First-principles data

With r2SCAN+rVV10, we obtain for C₁₀H₈CoN₈O₂ (space group P1̄) a distance to the next valence band of its spin of 0.01 eV.
Calculations on Y₆BiO₁₂ (space group R3̄) with DFT-r2SCAN yield a distance to the next valence band of its spin of 0.01 eV.
Calculations on Al₄Cr₂O₉ (space group P3̄c1) with r2SCAN+U yield a distance to the next valence band of its spin of 0.00 eV.
With DFT-r2SCAN, we obtain for Tm2CrS4 (space group Pca21) a distance to the next valence band of its spin of 0.00 eV.
With r2SCAN+U, we obtain for La₂CoO₅ (space group P1) a distance to the next valence band of its spin of 0.01 eV.
With r2SCAN+U, we obtain for Ca₂MnNb₂O₈ (space group C2/c) a distance to the next valence band of its spin of 0.00 eV.
Calculations on LiBaGdS₃ (space group Cmcm) with DFT-r2SCAN yield a distance to the next valence band of its spin of 0.00 eV.
Calculations on LiTaMo₂O₆ (space group R3) with r2SCAN+U yield a distance to the next valence band of its spin of 0.05 eV.